First-principles data

- Ti2ScN (space group #65): PET-MAD-S 1.6 (machine-learned potential) formation enthalpy -1.0 eV per atom
- PtFeP (space group #129): LAK (remark: doubtful: it includes the strain energy of another functional's geometry) formation enthalpy 0.0 eV per atom
- AlGaSc2N4 (space group #123): PET-MAD-S 1.6 (machine-learned potential) formation enthalpy -1.4 eV per atom
- Ga3AuLa (space group #107): r²SCAN formation enthalpy -0.7 eV per atom
- RuHf2N3 (space group #139): OFR2 formation enthalpy -1.3 eV per atom
- ZnCd3O4 (space group #139): PBEsol formation enthalpy -1.1 eV per atom
- SnAg2In2Sb (space group #99): OFR2 formation enthalpy 0.0 eV per atom
- dihafnium nitride (space group #164): RPA@r2SCAN formation enthalpy -1.2 eV per atom
- Ge3S5Se (space group #8): LDA (remark: doubtful: it includes the strain energy of another functional's geometry) formation enthalpy -0.3 eV per atom
- SnCuZr6 (space group #200): PET-OMat-S (machine-learned potential) formation enthalpy -0.2 eV per atom
- ZnHg3Se4 (space group Cm): r²SCAN formation enthalpy -0.4 eV per atom
- Sc4N3 (space group I4/mmm): HSE06 formation enthalpy -1.8 eV per atom
- MoCr5Si2 (space group #115): PBEsol formation enthalpy -0.4 eV per atom
- Cs3Ag3P2 (space group R-3m): PBEsol+D3 formation enthalpy -0.4 eV per atom
- MgYSn2 (space group P4/mmm): r2SCAN-L formation enthalpy -0.5 eV per atom
- Ag3Sc2 (space group #139): PBEsol formation enthalpy -0.3 eV per atom
- SnPbS2 (space group #38): RPA@r2SCAN formation enthalpy -0.6 eV per atom
- SnInCu (space group #129): PET-OMat-S (machine-learned potential) formation enthalpy 0.0 eV per atom
- RuNb3 (space group #123): WC formation enthalpy -0.2 eV per atom
- CuNbHf (space group #129): PET-OMat-S (machine-learned potential) formation enthalpy -0.1 eV per atom
- CuAlSeTe (space group I212121): LDA formation enthalpy -0.4 eV per atom
- AlGaPSb (space group #24): HSE06 formation enthalpy -0.4 eV per atom
- AuTa (space group #67): PBEsol formation enthalpy -0.1 eV per atom
- SnCdPAs (space group #9): PBEsol formation enthalpy -0.1 eV per atom
- Na2GeBr3Cl (space group #38): LDA formation enthalpy -1.6 eV per atom
- CuPdRhTi (space group #47): r²SCAN formation enthalpy -0.6 eV per atom
- GaAgMgCa (space group #216): MS2 formation enthalpy -0.3 eV per atom
- Ir7Fe (space group #225): SevenNet-0 (machine-learned potential) (remark: not the ground state) formation enthalpy 0.0 eV per atom
- Al2InSbAs2 (space group #156): HSE06 (remark: doubtful: it includes the strain energy of another functional's geometry) formation enthalpy -0.4 eV per atom
- CuNiZn2 (space group #123): r2SCAN+rVV10 formation enthalpy -0.2 eV per atom
- RhNbGe (space group #216): RPA@r2SCAN formation enthalpy -0.6 eV per atom
- Au3P2 (space group #115): r2SCAN+SOC formation enthalpy 0.3 eV per atom